[transition-state theory on rev-vdW-DF2//r2SCAN+rVV10] a-SiO₂ slab with 4.1 surface OH per nm², MoO2Cl2 adsorbed on a full inhibitor layer of pinacolborane (bound by HBpin + H* → BC6H12O2* + H2; 2.8 per nm²), less one molecule per cell,, at a gas pressure of 10 Pa, in a 1.45 nm² simulation cell (remark: not checked against measurements; one patch of a glass that a learned potential made; the slab has a lower form; with estimated vibrations): log10 of the equilibrium fractional coverage by the intact molecule, ignoring reactions (400 °C) = -9.6
[harmonic transition-state theory on optB88-vdW//rev-vdW-DF2] SiH₂Br* → SiH₂* + Br* on the Si-terminated NbSi₂(101̄2) surface (remark: the same calculation in rev-vdW-DF2 missed its lab check on barriers; no saddle, as the path falls straight to the products): log10 of the forward rate constant in s⁻¹ (200 °C) = 11.2, log10 of the forward rate constant in s⁻¹ (300 °C) = 11.4, log10 of the forward rate constant in s⁻¹ (400 °C) = 11.6, log10 of the backward rate constant in s⁻¹ (300 °C, per site at unit coverages) = 6.2
[RPBE//rev-vdW-DF2] Ir(CH₂CHCH)(CO)₃* dissociation into Ir(CO)₃* and CH₂CHCH* on Ir(111): activation barrier from the adsorbed reactant = 0.00 eV
[RPBE on rescaled r2SCAN geometries] tungsten in Im3̄m, isolated 1.83 nm thick (111) slab, 20-layer slab at 300 K, current in the [12̄1] direction (remark: not checked against measurements): ballistic conductance per width (Fermi level shifted by -0.2 eV) = 11.2 G₀/nm, ballistic conductance per width (Fermi level shifted by -0.1 eV) = 10.5 G₀/nm, ballistic conductance per width (Fermi level shifted by +0.1 eV) = 7.75 G₀/nm, ballistic conductance per width (Fermi level shifted by +0.2 eV) = 7.75 G₀/nm